Computed values

Within PBEsol+DMFT, NaRhBr6 (R-3) is found to have a largest lasting moment of a d shell in the paramagnet of 0.100 μB, a largest instantaneous moment of a d shell of 1.244 μB and a mass enhancement of the quasiparticles of 1.032.
PdGeTe (F-43m) was studied in PBEsol+DMFT, where its largest lasting moment of a d shell in the paramagnet equals 0.015 μB, its largest instantaneous moment of a d shell equals 0.738 μB and its mass enhancement of the quasiparticles equals 1.012.